formula, space group, system, method, remark, result
Rh3Pd2PtO6, C2/m, -, DFT-r2SCAN, -, density of states within about 0.4 eV of the Fermi level 0.177 states/eV per atom; highest zone-centre vibration of the computed cell 681.8 cm⁻¹; energy of mixing from RhPdO2 and RhPtO2 in the R-3m structure 1.353 meV/atom
LuSc2Co3C6, C2, -, DFT (LDA), -, density of states within about 0.4 eV of the Fermi level 0.435 states/eV per atom
Sr2NiAu3Zn4, Amm2, -, DFT-PBEsol, -, density of states within about 0.4 eV of the Fermi level 0.471 states/eV per atom; shear modulus (Hill average) 18.82 GPa; Young's modulus (Hill average) 52.23 GPa; highest zone-centre vibration of the computed cell 239.3 cm⁻¹; energy of mixing from SrAu2Zn2 and SrNi2Zn2 in the I4/mmm structure -8.716 meV/atom; Poisson's ratio (Hill average) 0.387
Y4FeRuNi2, I4/mmm, -, optB88-vdW, -, density of states within about 0.4 eV of the Fermi level 0.653 states/eV per atom
CdO, Fm-3m, -, DFT-PBEsol, -, density of states within about 0.4 eV of the Fermi level 0.290 states/eV per atom
V6Mo3MnCr2, Cmmm, +2.4% uniaxial strain along [010], r2SCAN+rVV10, -, "density of states within about 0.4 eV of the Fermi level 0.747 states/eV per atom; energy relative to the unstrained cell 3.152 meV/atom; uniaxial stress, positive in tension 3.510 GPa"
Sb2GaP3, R3, -, OFR2, -, density of states within about 0.4 eV of the Fermi level 0.350 states/eV per atom
MoCo, Pmma, -, DFT-HSE06, -, density of states within about 0.4 eV of the Fermi level 0.659 states/eV per atom
FeIr3, P4/mmm, +0.75% biaxial strain in the (001) plane, DFT-PBEsol, -, "density of states within about 0.4 eV of the Fermi level 1.092 states/eV per atom; highest zone-centre vibration of the computed cell 235.4 cm⁻¹; largest spin moment on one atom 2.357 μB; energy relative to the unstrained cell 2.565 meV/atom; mean in-plane stress, positive in tension 3.883 GPa"
WTiMo2Te8, Pmm2, at 1.5 GPa, DFT-HSE06, -, density of states within about 0.4 eV of the Fermi level 0.270 states/eV per atom
ordered Ti2BiSb2.5As0.5, Amm2, +1.2% biaxial strain in the (010) plane, DFT-r2SCAN, -, "density of states within about 0.4 eV of the Fermi level 0.402 states/eV per atom; energy relative to the unstrained cell 3.529 meV/atom; mean in-plane stress, positive in tension 2.100 GPa"
ordered In1.5Ga1.5AsBi2, Pmm2, -, DFT (LDA), -, density of states within about 0.4 eV of the Fermi level 0.144 states/eV per atom
Ba3Ti2S7, I4/mmm, at 1 GPa, optPBE-vdW, -, density of states within about 0.4 eV of the Fermi level 0.255 states/eV per atom
ScTi2Fe3, P4/mmm, -, DFT-PBEsol, -, density of states within about 0.4 eV of the Fermi level 0.841 states/eV per atom
W2TiMoTe8, P-6m2, -1.5% uniaxial strain along [11-20], r2SCAN+SOC, -, density of states within about 0.4 eV of the Fermi level 0.229 states/eV per atom
Ti6LiZn2Sn3, C2/m, -, DFT-r2SCAN, -, density of states within about 0.4 eV of the Fermi level 0.800 states/eV per atom; shear modulus (Hill average) 60.47 GPa; Young's modulus (Hill average) 152.7 GPa; highest zone-centre vibration of the computed cell 436.4 cm⁻¹; energy of mixing from Ti2ZnSn and Ti2LiSn in the P4/mmm structure -6.376 meV/atom; Poisson's ratio (Hill average) 0.262
ordered Sr0.5Ca0.5RuSi0.25Ge0.75, I4mm, +1.6% biaxial strain in the (001) plane, rev-vdW-DF2, -, density of states within about 0.4 eV of the Fermi level 0.415 states/eV per atom
Nb11Ni, Immm, -, DFT-HSE06, -, density of states within about 0.4 eV of the Fermi level 0.813 states/eV per atom
ordered Hf1.5Zr1.5Rh2Cu, I4/mmm, -, DFT-PBEsol, -, density of states within about 0.4 eV of the Fermi level 0.801 states/eV per atom; shear modulus (Hill average) 45.51 GPa; Young's modulus (Hill average) 125.2 GPa; highest zone-centre vibration of the computed cell 198.8 cm⁻¹; energy of mixing from Hf3Rh2Cu and Zr3Rh2Cu in the P4/mmm structure 0.103 meV/atom; Poisson's ratio (Hill average) 0.376
Ta2V4C3N3, P3m1, on the lattice of Ta2Nb4C3N3, r2SCAN+SOC, -, density of states within about 0.4 eV of the Fermi level 0.594 states/eV per atom
ZrSe, Pnma, on the lattice of TiSe, DFT-r2SCAN, -, density of states within about 0.4 eV of the Fermi level 0.335 states/eV per atom
W3SnSe4Te4, Pmm2, on the lattice of W3VSe4Te4, HSEsol, -, density of states within about 0.4 eV of the Fermi level 0.310 states/eV per atom
ScTiGe, P4/nmm, -, r2SCAN+SOC, -, density of states within about 0.4 eV of the Fermi level 0.770 states/eV per atom
ZrNb2N3, P4/nmm, -, DFT-HSE06, -, density of states within about 0.4 eV of the Fermi level 0.319 states/eV per atom
FeNiPt8, P2/m, -, DFT-HSE06, -, density of states within about 0.4 eV of the Fermi level 0.546 states/eV per atom; spin polarisation near the Fermi level -34.76 %; largest spin moment on one atom 3.601 μB
V2CrW3Pt6, C2/m, -, HISS, not the ground state, density of states within about 0.4 eV of the Fermi level 0.363 states/eV per atom; spin polarisation near the Fermi level -3.63 %; largest spin moment on one atom 3.560 μB
Zr6Cr3IrPt2, Cmmm, -, BLYP, -, density of states within about 0.4 eV of the Fermi level 0.804 states/eV per atom; spin polarisation near the Fermi level -31.38 %; largest spin moment on one atom 0.907 μB
Zr6Ti4ZnAg, I4/mmm, -, WC, -, density of states within about 0.4 eV of the Fermi level 1.210 states/eV per atom
Ca2CuAuGa, Cm, -, r2SCAN+D4+SOC, -, density of states within about 0.4 eV of the Fermi level 0.462 states/eV per atom; energy of mixing from Ca2Cu2Ga and Ca2Au2Ga in the Immm structure -24.25 meV/atom
Zr4HfGa, P4/mmm, -, r2SCAN+rVV10+SOC, -, density of states within about 0.4 eV of the Fermi level 1.097 states/eV per atom
PdPt3B2, Pm, -, DFT-PBEsol, -, density of states within about 0.4 eV of the Fermi level 0.272 states/eV per atom; highest zone-centre vibration of the computed cell 671.2 cm⁻¹; energy of mixing from Pd2B and Pt2B in the Pnnm structure -13.27 meV/atom
NbAl3, R-3m, -, BEEF-vdW, -, density of states within about 0.4 eV of the Fermi level 0.553 states/eV per atom